DFT results

formula  symmetry  method  energy relative to the Pbcm structure [meV/atom]
tetragonal tungsten trioxide  P4/ncc  DFT-PBE  5.02